Simulation summary

## yttrium-doped Hf0.5Zr0.5O2, monoclinic P21/c polymorph, 6.25% cation-site substitution, 1.56% of O sites vacant as compensation, clamped to the polar phase's (111) plane at +3% biaxial strain, in its own lowest orientation, one quasi-random Hf15Zr15Y2O63 cell
r2SCAN+rVV10 results
mass density ρ: 7.892 g/cc
effective frequency of the polar phonons: 334 cm-1